Formula  System  Method  Remark  Result
C2* → 2 C* on the W(110) surface  -  optB88-vdW//rev-vdW-DF2  the same calculation in rev-vdW-DF2 missed its lab check  activation barrier from the adsorbed reactant 1.89 eV
the reaction SiN(C(CH3)(NCH3))(CH3)* → Me-amd* + Si* on Ir(111)  Me-amd: N,N'-dimethylacetamidinate  optB88-vdW//rev-vdW-DF2  the same calculation in rev-vdW-DF2 missed its lab check  activation barrier from the adsorbed reactant 0.12 eV
the reaction Mo(CH3)Cl* → Mo(CH3)* + Cl* on Mo(110)  -  r2SCAN+rVV10//rev-vdW-DF2  the same calculation in rev-vdW-DF2 missed its lab check; an earlier saddle may be higher  activation barrier from the adsorbed reactant 0.38 eV
CH3OH* → CH3* + OH* on the Al-terminated γ-TiAl (110) surface  -  rev-vdW-DF2  this method missed its lab check; the program warned about an electronic state  activation barrier from the adsorbed reactant 1.07 eV; energy of the transition state relative to the gas-phase reactant 0.35 eV
Al(CH3)ClI_ads → Al(CH3)Cl_ads + I_ads on aluminum-terminated Al3Ti(110)  -  optB88-vdW//rev-vdW-DF2  the same calculation in rev-vdW-DF2 missed its lab check; the top lies below the separated reactants or products  activation barrier from the adsorbed reactant 0.03 eV; energy of the transition state relative to the gas-phase reactant -1.85 eV
reaction HF* → F* + H* on Al-terminated θ-CuAl2(001) precovered with 10.9 F per nm²  supercell area of 1.46 nm²  rev-vdW-DF2  this method missed its lab check on clean surfaces' barriers; the surface itself rearranges; the layer rearranges into a lower form than its reference; the layer has a lower arrangement that the search missed; the barrier may be too high, as the path starts above the reactants' lowest state; counts from the reactant's rearranged layer; the top may be too high, as its layer is in a higher form than the reactant's; the search may have missed a lower arrangement of the layer; may include a further rebuilding of the surface; the saddle is mainly another motion than the bond's breaking  activation barrier from the adsorbed reactant 0.93 eV
elementary step Ti(NH2)Cl2* → TiCl2* + NH2* on TiN(100) with mixed N/Ti termination  -  RPBE//rev-vdW-DF2  -  activation barrier from the adsorbed reactant 1.32 eV
the reaction C2H5* → CH3CH* + H* on Al/Ir-terminated IrAl(110)  -  optB88-vdW//rev-vdW-DF2  the same calculation in rev-vdW-DF2 missed its lab check  activation barrier from the adsorbed reactant 0.59 eV
CH3O(a) → CH3(a) + O(a) on the Si-terminated (111) face of TiSi2, Strukturbericht C54  -  optB88-vdW//rev-vdW-DF2  the same calculation in rev-vdW-DF2 missed its lab check  activation barrier from the adsorbed reactant 1.37 eV
dissociation step *CH3NH → *CH3 + *NH on the (111) facet of Rh  -  rev-vdW-DF2  this method missed its lab check  activation barrier from the adsorbed reactant 1.44 eV
decomposition of chemisorbed or physisorbed AlCl3F to surface-bound AlCl3 and F on Al/Rh-terminated RhAl(110)  -  RPBE//rev-vdW-DF2  only an estimate, as no saddle converged  activation barrier from the adsorbed reactant 1.38 eV
conversion of Ta(CH3C(CH2)(CH3)N) to Ta plus CH3C(CH2)(CH3)N (all adsorbed) on an Al3Ta(110) slab terminated by Al atoms  -  RPBE//rev-vdW-DF2  the surface itself rearranges  activation barrier from the adsorbed reactant 2.18 eV
elementary step SiCl3I* + * → SiCl2I* + Cl* on tetragonal MoSi2(112) with Si termination  -  optB88-vdW//rev-vdW-DF2  the same calculation in rev-vdW-DF2 missed its lab check  activation barrier from the adsorbed reactant 0.60 eV; energy of the transition state relative to the gas-phase reactant -0.03 eV
the reaction CH2NH* → CH2N* + H* on Mo/N-terminated β-Mo2N(001)  -  RPBE//rev-vdW-DF2  -  activation barrier from the adsorbed reactant 1.28 eV; energy of the transition state relative to the gas-phase reactant -0.20 eV
the reaction CCCHCHCHO* → CHCHCHCC* + O* on Cu(111)  -  optB88-vdW//rev-vdW-DF2  the same calculation in rev-vdW-DF2 missed its lab check  activation barrier from the adsorbed reactant 1.57 eV
the reaction Al(N(CH3)2)I2* → Al(N(CH3)2)I* + I* on Al/Sc-terminated Al3Sc(111)  -  RPBE//rev-vdW-DF2  -  activation barrier from the adsorbed reactant 0.12 eV; energy of the transition state relative to the gas-phase reactant -0.84 eV